DFT results

formula	symmetry	theory	work function [eV]
monoclinic Hf5O2N5(101)	C2/m	r²SCAN	3.61